Relaxed structures from a DFT study of interstitial O near the interface of amorphous ZrO2 on amorphous Al2O3

They can include metastable forms and reference structures, such as a clean host or a free molecule. Learned potentials proposed many of the starting structures, and made any amorphous part.

A periodic cell (Al52O159Zr40, charge +2), relaxed in r2SCAN:
251
Lattice="11 0 0 0 11 0 0 0 23.5601" pbc="T T T"
Al 3.318 7.133 0.046
O 0.718 4.513 0.122
Zr 0.04 6.556 0.141
Zr 4.601 2.263 0.377
Zr 1.139 9.453 0.372
O 9.607 3.145 0.486
O 3.738 5.408 0.531
O 2.342 0.143 0.555
O 7.072 7.164 0.558
Zr 8.085 1.945 0.823
Zr 4.485 9.99 0.98
O 10.077 8.266 1.069
Zr 8.011 8.762 1.092
O 1.664 7.538 1.27
O 4.417 7.78 1.385
O 8.834 0.04 1.552
O 0.923 1.964 1.639
O 7.462 4.899 1.577
O 6.42 9.934 1.668
Zr 5.346 5.77 1.86
O 4.356 1.081 1.969
O 4.988 3.665 1.974
Zr 0.028 3.798 2.145
O 10.235 5.843 2.115
O 9.705 0.772 2.437
O 0.826 9.759 2.408
O 6.997 1.599 2.583
Zr 2.121 0.59 2.746
O 3.395 9.873 2.672
O 1.619 4.318 3.083
Zr 10.697 7.977 3.051
O 8.433 8.939 3.11
Zr 3.001 7.938 3.235
O 6.687 6.689 3.335
Zr 8.301 5.302 3.386
O 3.963 6.145 3.363
Zr 5.176 2.402 3.545
O 9.472 3.543 3.54
Zr 7.218 10.687 3.536
O 9.21 0.6 3.803
O 1.29 7.018 3.906
O 3.323 1.574 4.111
O 6.894 3.895 4.184
O 0.994 0.754 4.45
O 9.386 6.926 4.364
O 5.939 9.423 4.402
Zr 2.655 5.013 4.615
O 4.388 3.901 4.687
Zr 7.473 7.9 4.849
O 6.564 1.262 5.029
Zr 8.269 2.478 4.964
O 10.85 8.899 4.957
O 3.386 8.406 5.146
O 8.358 9.912 5.518
Zr 10.496 10.778 5.531
O 1.833 3.397 5.661
O 7.51 5.946 5.665
Zr 2.362 1.4 5.97
Zr 5.79 4.749 5.993
O 9.849 1.758 6.142
Zr 10.894 7.117 6.09
O 1.613 5.917 6.195
Zr 4.741 9.408 6.194
O 4.164 0.386 6.279
O 10.214 5.14 6.268
O 4.162 5.924 6.466
O 7.707 3.441 6.624
O 6.551 8.322 6.628
O 1.287 10.832 6.743
O 4.873 3.23 7.189
Zr 0.77 4.133 7.245
Zr 8.499 5.226 7.501
O 1.087 8.081 7.467
Zr 5.705 1.383 7.562
O 9.353 7.314 7.572
Zr 7.818 9.725 7.556
O 9.926 10.402 7.551
Zr 2.857 6.898 7.731
O 7.748 0.808 7.759
O 1.51 2.275 7.895
O 5.812 10.31 7.943
O 6.438 5.261 7.964
O 3.738 8.741 7.981
Zr 9.559 1.592 8.247
O 9.995 3.683 8.35
Zr 0.752 9.858 8.486
O 1.511 5.467 8.581
O 3.983 0.999 8.864
Zr 5.084 4.228 9.055
O 6.159 2.434 9.275
O 4.097 6.066 9.445
O 10.98 0.705 9.519
O 8.633 5.578 9.521
O 8.374 9.267 9.469
Zr 4.308 10.041 9.584
O 3.188 3.65 9.742
Zr 2.227 1.791 9.798
O 2.195 10.442 9.828
Zr 9.462 7.446 9.913
O 8.938 2.166 10.104
O 0.051 8.717 10.052
O 5.779 8.511 10.179
O 2.283 7.416 10.289
Zr 2.093 5.351 10.541
O 0.812 3.689 10.623
Zr 9.588 4.044 10.623
O 5.833 10.977 10.681
O 5.56 4.066 11.1
O 10.665 6.064 11.085
Zr 4.491 7.272 11.111
Zr 5.624 1.907 11.177
Zr 7.288 9.628 11.19
O 3.694 1.602 11.437
Zr 10.172 0.842 11.479
O 3.674 9.125 11.472
O 8.467 7.849 11.593
Zr 1.557 8.954 11.609
O 1.283 1.43 11.753
O 8.2 0.362 11.943
O 8.239 4.462 12.116
O 3.256 5.918 12.214
O 6.186 6.575 12.216
O 10.166 2.731 12.266
Al 6.522 4.839 12.3
O 10.941 10.104 12.311
Al 0.878 3.164 12.366
Al 2.74 1.219 12.916
Al 10.783 6.28 12.868
O 6.477 2.143 12.981
O 1.142 7.461 13.023
Al 7.571 7.357 13.133
O 0.713 4.789 13.178
O 6.99 9.112 13.165
O 2.115 10.472 13.406
Al 8.116 1.356 13.543
O 2.223 2.893 13.536
O 9.12 6.307 13.678
O 4.266 0.647 13.802
Al 2.776 6.593 13.825
O 9.822 0.755 13.86
O 6.635 4.644 14.059
O 3.573 8.195 14.136
Al 0.321 10.685 14.078
Al 8.417 4.571 14.172
Al 5.624 1.534 14.44
Al 3.596 10.022 14.431
O 8.655 2.838 14.469
O 7.035 0.472 14.734
O 4.399 5.877 14.672
Al 1.537 4.085 14.834
Al 6.869 9.699 14.845
O 6.795 7.338 14.913
O 0.858 1.204 15.082
Al 10.229 2.134 15.104
O 1.955 5.829 15.246
Al 4.927 7.549 15.193
Al 5.415 4.627 15.323
O 5.196 9.503 15.444
O 10.815 9.652 15.412
O 10.835 3.851 15.472
O 5.227 2.829 15.587
O 8.231 9.192 15.85
O 3.082 10.812 15.948
O 8.429 5.219 15.982
Al 8.205 7.329 16.109
Al 2.189 1.338 16.228
O 2.392 3.193 16.163
O 9.979 7.087 16.389
O 9.643 1.238 16.517
Al 10.242 5.195 16.608
Al 9.325 10.434 16.56
Al 0.052 8.462 16.695
O 4.325 7.374 16.856
Al 2.257 6.256 16.988
O 5.858 4.903 17.076
Al 4.354 10.312 17.18
O 1.625 7.923 17.336
Al 5.506 2.418 17.355
O 5.301 0.744 17.475
Al 7.646 4.671 17.527
O 0.715 5.503 17.536
O 7.247 2.862 17.572
O 7.358 7.17 17.694
Al 8.52 1.674 17.775
O 10.34 9.695 17.834
O 8.034 10.995 17.83
O 2.468 1.552 17.937
Al 2.515 3.394 17.954
Al 5.613 7.637 18.007
O 9.573 4.372 18.113
O 3.183 5.184 18.073
O 5.544 9.358 18.215
O 2.974 10.078 18.384
O 4.386 3.17 18.6
Al 4.89 4.993 18.629
Al 2.131 8.665 18.867
Al 6.894 10.253 18.9
O 1.153 3.549 19.137
Al 0.143 5.054 19.211
O 7.614 5.126 19.279
Al 2.663 0.507 19.437
O 9.123 2.057 19.362
O 5.305 6.594 19.369
Al 10.672 10.377 19.436
Al 8.009 6.972 19.469
O 0.834 0.633 19.737
O 9.736 6.869 19.668
O 7.671 8.868 19.72
Al 8.808 3.841 19.787
O 0.688 8.999 19.853
O 3.052 7.923 20.15
O 1.12 6.247 20.162
O 6.702 0.429 20.3
Al 0.969 2.303 20.376
O 5.34 4.436 20.445
O 2.722 1.99 20.485
Al 3.95 3.211 20.548
Al 0.012 7.562 20.599
O 9.446 10.793 20.628
O 10.254 4.259 20.733
O 3.743 10.631 20.748
Al 8.259 1.279 20.766
Al 2.693 6.316 20.976
O 7.857 3.048 21.114
Al 5.713 6.099 21.164
O 7.261 6.981 21.201
O 2.976 4.536 21.321
Al 5.258 0.298 21.427
Al 7.239 8.722 21.419
Al 3.961 8.883 21.361
O 5.047 2.231 21.578
O 5.649 9.374 21.742
Al 6.344 3.49 21.793
O 4.32 6.965 21.935
O 0.408 2.398 22.087
O 0.057 8.091 22.314
Al 9.517 10.617 22.365
Al 10.341 3.865 22.517
O 8.417 0.978 22.587
O 6.352 5.08 22.588
O 1.95 6.364 22.642
O 8.363 9.302 22.68
O 9.406 5.521 22.931
O 3.107 8.931 23.037
Al 2.476 4.558 23.081
O 0.042 10.961 23.133
O 5.086 0.381 23.207
O 2.738 2.783 23.395
Al 1.268 1.529 23.462
O 6.547 2.753 23.485
Al 7.74 5.64 23.506

A periodic cell (Al52O159Zr40, charge +2), relaxed in r2SCAN:
251
Lattice="11 0 0 0 11 0 0 0 23.5601" pbc="T T T"
Zr 1.277 9.478 0.018
O 0.747 4.557 0.068
Zr 0.008 6.556 0.153
O 2.412 0.213 0.358
Zr 4.698 2.303 0.407
O 9.644 3.087 0.495
O 3.873 5.434 0.471
O 6.849 7.161 0.571
Zr 8.156 1.794 0.801
Zr 4.401 10.075 1.01
O 9.687 7.909 1.127
Zr 7.88 8.82 1.119
O 1.222 7.933 1.378
O 4.264 7.857 1.395
O 0.923 1.979 1.549
O 8.546 10.877 1.471
O 7.516 4.945 1.59
O 6.173 9.825 1.847
Zr 5.393 5.781 1.907
O 4.322 1.118 2.002
O 5.072 3.695 1.984
O 0.623 10.433 2.005
O 10.375 5.724 2.114
Zr 0.008 3.753 2.174
O 6.999 1.659 2.574
O 3.002 9.94 2.564
Zr 2.244 0.886 2.744
O 10.636 10.037 2.738
Zr 10.607 7.729 3.003
O 1.675 4.112 3.083
Zr 2.982 7.936 3.207
O 8.34 8.91 3.2
O 3.958 6.159 3.333
Zr 8.248 5.2 3.435
O 6.65 6.602 3.417
Zr 7.365 10.807 3.421
O 9.493 3.465 3.588
Zr 5.252 2.482 3.652
O 1.409 6.815 3.684
O 3.401 1.688 4.203
O 6.958 3.879 4.308
O 9.379 6.776 4.328
O 1.066 0.763 4.427
O 8.95 0.495 4.569
Zr 2.572 5.086 4.585
O 6.2 9.658 4.635
O 4.413 4.03 4.661
O 0.164 8.799 4.748
Zr 7.431 7.9 4.907
O 3.525 8.495 5.026
O 6.441 1.469 5.155
Zr 8.383 2.439 5.178
Zr 10.624 10.622 5.436
O 1.85 3.446 5.668
O 7.448 5.984 5.823
O 8.937 8.918 5.938
Zr 2.379 1.45 6.042
Zr 5.712 4.825 6.044
O 1.38 5.99 6.127
Zr 10.548 7.192 6.218
Zr 4.765 9.45 6.247
O 4.172 0.424 6.335
O 10.138 2.195 6.33
O 10.005 5.182 6.347
O 4.001 5.956 6.449
O 6.497 8.345 6.723
O 1.359 10.813 6.736
O 7.616 3.392 6.817
Zr 0.604 4.103 7.124
O 4.794 3.251 7.195
Zr 5.788 1.437 7.412
O 0.92 8.132 7.447
O 7.849 0.796 7.493
O 9.988 10.526 7.508
Zr 7.886 9.676 7.606
Zr 8.364 5.17 7.69
Zr 2.669 6.905 7.689
O 1.536 2.312 7.911
O 9.305 7.173 7.893
O 6.296 5.313 8.045
O 3.672 8.755 7.96
O 5.859 10.397 7.995
Zr 9.592 1.623 8.242
O 9.94 3.764 8.501
O 1.468 5.372 8.51
Zr 0.761 9.905 8.497
O 3.944 0.993 8.905
Zr 4.997 4.171 9.069
O 6.152 2.404 9.242
O 3.997 6.074 9.449
O 0.029 0.734 9.53
O 8.402 9.329 9.502
Zr 4.311 10.031 9.557
O 8.466 5.532 9.726
Zr 2.232 1.778 9.797
O 3.14 3.663 9.808
O 2.194 10.415 9.886
Zr 9.438 7.391 9.997
O 8.939 2.112 10.131
O 2.037 7.424 10.08
O 5.833 8.493 10.15
O 0.003 8.755 10.078
Zr 2.023 5.358 10.48
O 0.771 3.709 10.665
Zr 9.576 4.01 10.669
O 5.763 10.929 10.788
O 5.562 4.069 11.099
O 10.649 6.062 11.118
Zr 4.634 7.176 11.068
Zr 5.627 1.885 11.152
Zr 7.283 9.645 11.228
O 3.654 8.944 11.379
Zr 10.188 0.837 11.487
O 3.702 1.649 11.463
Zr 1.54 8.936 11.58
O 8.446 7.886 11.652
O 1.286 1.438 11.779
O 8.206 0.352 11.97
O 3.191 6.036 12.139
O 8.261 4.42 12.224
O 6.227 6.524 12.23
O 10.169 2.706 12.306
Al 6.543 4.774 12.33
O 10.961 10.098 12.316
Al 0.882 3.17 12.389
Al 2.749 1.236 12.925
Al 10.768 6.281 12.908
O 6.49 2.151 12.966
O 1.117 7.471 13.03
O 0.694 4.793 13.213
Al 7.562 7.357 13.166
O 6.923 9.103 13.185
O 2.14 10.468 13.397
O 2.24 2.919 13.548
Al 8.132 1.356 13.556
O 9.108 6.329 13.713
O 4.278 0.644 13.8
Al 2.745 6.629 13.799
O 9.832 0.736 13.876
O 6.622 4.613 14.095
Al 0.345 10.681 14.076
Al 8.412 4.549 14.19
O 3.566 8.209 14.15
Al 5.632 1.543 14.419
Al 3.604 10.031 14.44
O 8.661 2.82 14.511
O 4.385 5.859 14.621
O 7.033 0.477 14.738
Al 1.545 4.104 14.843
O 6.781 7.314 14.918
Al 6.86 9.709 14.858
O 0.887 1.209 15.067
Al 10.25 2.127 15.108
O 1.96 5.853 15.248
Al 4.918 7.53 15.173
Al 5.382 4.606 15.327
O 10.84 9.646 15.407
O 10.854 3.844 15.498
O 5.194 9.499 15.469
O 5.221 2.794 15.609
O 8.246 9.178 15.819
O 8.447 5.213 15.984
O 3.109 10.844 15.955
Al 8.226 7.306 16.076
Al 2.204 1.364 16.225
O 2.409 3.216 16.169
O 9.999 7.081 16.38
O 9.688 1.22 16.52
Al 9.342 10.421 16.544
Al 10.267 5.197 16.622
Al 0.068 8.454 16.686
O 4.311 7.323 16.832
Al 2.295 6.273 16.987
O 5.857 4.894 17.064
Al 4.36 10.311 17.185
O 1.644 7.938 17.33
Al 5.525 2.388 17.376
Al 7.645 4.674 17.516
O 5.348 0.706 17.566
O 7.267 2.856 17.576
O 0.736 5.536 17.559
O 7.371 7.149 17.656
Al 8.548 1.666 17.754
O 10.357 9.685 17.826
O 8.037 10.991 17.789
O 2.472 1.568 17.936
Al 2.529 3.409 17.961
Al 5.623 7.603 17.964
O 9.596 4.378 18.119
O 3.191 5.189 18.09
O 5.52 9.315 18.202
O 2.975 10.097 18.386
O 4.392 3.159 18.588
Al 4.898 4.97 18.623
Al 6.853 10.281 18.845
Al 2.133 8.685 18.853
O 1.162 3.573 19.139
Al 0.146 5.076 19.229
O 9.189 2.035 19.331
O 7.627 5.13 19.267
O 5.337 6.574 19.334
Al 2.683 0.536 19.433
Al 8.032 6.989 19.42
Al 10.684 10.385 19.422
O 9.761 6.878 19.627
O 7.669 8.879 19.646
O 0.851 0.637 19.739
Al 8.824 3.83 19.763
O 0.706 9.01 19.862
O 3.066 7.926 20.12
O 6.711 0.451 20.259
O 1.104 6.248 20.255
Al 0.965 2.317 20.358
O 5.346 4.417 20.424
O 2.724 2.018 20.493
Al 3.952 3.234 20.59
Al 10.998 7.584 20.593
O 9.443 10.741 20.603
Al 8.287 1.256 20.71
O 10.246 4.26 20.74
O 3.782 10.677 20.722
O 7.855 3.01 21.035
Al 2.704 6.346 20.992
Al 5.805 6.061 21.092
O 7.314 6.993 21.155
Al 4.042 8.924 21.241
Al 5.305 0.32 21.438
O 2.982 4.586 21.351
Al 7.27 8.731 21.352
O 5.052 2.247 21.619
O 5.695 9.408 21.653
Al 6.398 3.461 21.798
O 4.426 6.972 21.836
O 0.446 2.422 22.072
O 0.058 8.145 22.314
Al 9.473 10.567 22.355
O 8.435 0.973 22.506
Al 10.351 3.865 22.53
O 6.435 5.064 22.521
O 2.052 6.499 22.748
O 8.335 9.251 22.663
O 3.218 8.942 22.919
O 9.396 5.525 22.95
O 0.035 10.934 23.038
Al 2.524 4.614 23.117
O 5.186 0.381 23.24
Al 1.363 1.608 23.4
O 2.821 2.854 23.43
Al 3.613 7.135 23.445
O 6.633 2.734 23.486
Al 7.721 5.714 23.524

A periodic cell (Al52O159Zr40, charge +1, net moment 1 μB), relaxed in r2SCAN:
251
Lattice="11 0 0 0 11 0 0 0 23.5601" pbc="T T T"
O 0.723 4.522 0.125
Al 3.312 7.142 0.053
Zr 0.041 6.566 0.157
Zr 4.618 2.268 0.391
Zr 1.156 9.459 0.368
O 9.592 3.177 0.474
O 3.746 5.414 0.529
O 2.338 0.153 0.565
O 7.052 7.142 0.552
Zr 8.104 1.919 0.797
Zr 4.524 9.997 1.015
O 10.085 8.278 1.078
Zr 7.995 8.743 1.108
O 1.7 7.538 1.244
O 8.807 10.939 1.291
O 4.42 7.792 1.385
O 0.922 1.976 1.646
O 7.468 4.896 1.593
O 6.437 9.918 1.703
O 9.754 0.659 1.905
Zr 5.351 5.777 1.864
O 4.369 1.086 1.974
O 5.016 3.665 1.975
O 10.228 5.857 2.116
Zr 0.026 3.811 2.155
O 0.865 9.738 2.413
O 7.018 1.549 2.556
O 3.414 9.885 2.693
Zr 2.119 0.591 2.763
O 1.625 4.34 3.071
Zr 10.673 8.022 3.078
O 8.483 9.001 3.116
Zr 2.978 7.947 3.218
O 6.693 6.705 3.324
Zr 8.296 5.305 3.409
O 3.953 6.157 3.355
Zr 5.199 2.387 3.561
O 9.51 3.576 3.577
Zr 7.308 10.748 3.628
O 1.273 7.035 3.886
O 3.326 1.577 4.117
O 9.042 0.692 4.239
O 6.933 3.875 4.208
O 9.374 6.949 4.388
O 0.99 0.732 4.457
O 5.975 9.477 4.459
Zr 2.656 5.026 4.62
O 4.398 3.908 4.667
Zr 7.442 7.9 4.894
Zr 8.368 2.481 5.022
O 10.881 8.938 4.981
O 6.495 1.339 5.074
O 3.385 8.394 5.139
Zr 10.42 10.818 5.531
O 1.819 3.402 5.636
O 8.398 9.67 5.626
O 7.496 5.936 5.681
Zr 2.346 1.406 5.978
Zr 5.789 4.726 5.991
Zr 10.853 7.139 6.108
O 1.559 5.92 6.178
Zr 4.72 9.402 6.194
O 4.147 0.384 6.294
O 10.041 1.955 6.282
O 10.156 5.156 6.291
O 4.12 5.894 6.441
O 7.687 3.42 6.708
O 6.479 8.273 6.671
O 1.296 10.856 6.778
O 4.843 3.227 7.184
Zr 0.717 4.104 7.206
Zr 5.727 1.387 7.48
Zr 8.466 5.213 7.547
O 1.068 8.078 7.478
O 7.763 0.786 7.64
O 9.33 7.324 7.63
Zr 7.793 9.67 7.59
O 9.913 10.435 7.567
Zr 2.833 6.881 7.715
O 1.576 2.317 7.906
O 5.81 10.325 7.948
O 6.4 5.277 7.968
O 3.727 8.726 7.986
Zr 9.53 1.603 8.261
O 9.982 3.721 8.425
Zr 0.742 9.875 8.471
O 1.512 5.423 8.556
O 3.984 0.995 8.876
Zr 5.072 4.204 9.043
O 6.164 2.409 9.237
O 4.084 6.051 9.427
O 10.993 0.737 9.518
O 8.391 9.288 9.503
O 8.589 5.584 9.568
Zr 4.306 10.043 9.569
Zr 2.24 1.779 9.79
O 3.198 3.644 9.788
O 2.189 10.432 9.836
Zr 9.462 7.446 9.925
O 8.916 2.164 10.13
O 0.049 8.72 10.057
O 5.789 8.5 10.167
O 2.273 7.403 10.271
Zr 2.093 5.34 10.518
O 0.804 3.698 10.639
Zr 9.594 4.047 10.629
O 5.83 10.959 10.696
Zr 5.633 1.895 11.146
O 5.591 4.056 11.078
O 10.659 6.067 11.092
Zr 4.493 7.258 11.083
Zr 7.284 9.62 11.206
O 3.708 1.595 11.448
Zr 10.181 0.841 11.476
O 3.676 9.104 11.461
O 8.463 7.848 11.609
Zr 1.559 8.947 11.586
O 1.289 1.431 11.76
O 8.209 0.347 11.951
O 8.247 4.463 12.147
O 3.256 5.92 12.205
O 6.182 6.568 12.214
O 10.17 2.722 12.276
Al 6.527 4.833 12.294
O 10.946 10.102 12.31
Al 0.881 3.163 12.37
Al 2.744 1.218 12.916
Al 10.782 6.281 12.873
O 6.478 2.13 12.965
O 1.144 7.458 13.022
Al 7.563 7.35 13.137
O 0.702 4.785 13.192
O 6.975 9.104 13.179
O 2.119 10.468 13.406
Al 8.118 1.349 13.538
O 2.228 2.896 13.54
O 9.12 6.315 13.691
O 4.262 0.642 13.816
Al 2.769 6.593 13.813
O 9.82 0.745 13.867
O 6.628 4.634 14.056
O 3.568 8.193 14.145
Al 0.325 10.678 14.071
Al 8.414 4.562 14.156
Al 5.625 1.535 14.427
Al 3.591 10.017 14.433
O 8.652 2.83 14.473
O 7.034 0.471 14.734
O 4.394 5.871 14.67
Al 1.537 4.082 14.835
O 6.787 7.322 14.917
Al 6.864 9.7 14.851
O 0.861 1.199 15.079
Al 10.229 2.126 15.099
O 1.956 5.827 15.245
Al 4.922 7.541 15.193
Al 5.411 4.622 15.318
O 10.819 9.643 15.408
O 10.837 3.839 15.478
O 5.193 9.498 15.451
O 5.227 2.823 15.582
O 8.231 9.183 15.842
O 8.429 5.211 15.977
O 3.074 10.801 15.953
Al 8.206 7.317 16.1
Al 2.189 1.332 16.228
O 2.393 3.188 16.165
O 9.98 7.08 16.39
O 9.648 1.228 16.514
Al 10.242 5.187 16.605
Al 9.328 10.425 16.551
Al 0.054 8.454 16.692
O 4.321 7.364 16.856
Al 2.261 6.25 16.985
O 5.856 4.893 17.072
Al 4.351 10.306 17.179
Al 5.506 2.413 17.35
O 1.627 7.917 17.335
O 5.297 0.739 17.471
Al 7.644 4.663 17.518
O 0.717 5.498 17.533
O 7.249 2.853 17.566
O 7.356 7.165 17.686
Al 8.522 1.665 17.766
O 10.343 9.69 17.827
O 8.029 10.987 17.818
O 2.465 1.544 17.937
Al 2.516 3.387 17.956
Al 5.612 7.63 18.004
O 9.576 4.364 18.108
O 3.183 5.177 18.071
O 5.542 9.351 18.211
O 2.973 10.072 18.387
O 4.386 3.163 18.596
Al 4.89 4.985 18.629
Al 2.133 8.657 18.867
Al 6.894 10.245 18.895
O 1.151 3.543 19.136
Al 0.143 5.052 19.209
O 9.141 2.047 19.346
O 7.615 5.121 19.265
Al 2.664 0.502 19.441
O 5.303 6.587 19.363
Al 10.676 10.368 19.432
Al 8.011 6.966 19.461
O 0.834 0.627 19.741
O 9.739 6.859 19.659
O 7.672 8.86 19.708
Al 8.809 3.834 19.775
O 0.687 8.988 19.847
O 1.125 6.242 20.156
O 3.055 7.922 20.151
O 6.702 0.425 20.287
Al 0.968 2.3 20.38
O 5.336 4.434 20.441
O 2.72 1.989 20.482
Al 3.95 3.207 20.554
Al 0.011 7.553 20.601
O 9.438 10.766 20.609
Al 8.264 1.272 20.741
O 10.25 4.254 20.731
O 3.744 10.634 20.747
Al 2.696 6.315 20.979
O 7.838 3.037 21.07
Al 5.715 6.094 21.165
O 7.26 6.975 21.182
O 2.976 4.533 21.322
Al 5.263 0.295 21.43
Al 7.24 8.712 21.41
Al 3.962 8.884 21.366
O 5.048 2.225 21.575
O 5.653 9.373 21.723
Al 6.347 3.481 21.788
O 4.324 6.963 21.932
O 0.42 2.407 22.093
O 0.05 8.085 22.311
Al 9.511 10.595 22.352
O 8.451 0.998 22.536
Al 10.348 3.878 22.522
O 6.37 5.072 22.575
O 1.952 6.365 22.635
O 8.348 9.286 22.677
O 9.41 5.538 22.925
O 3.116 8.941 23.032
Al 2.481 4.564 23.087
O 0.056 10.943 23.091
O 5.103 0.377 23.212
O 2.751 2.788 23.402
Al 1.279 1.54 23.471
O 6.561 2.754 23.474
Al 7.747 5.621 23.522
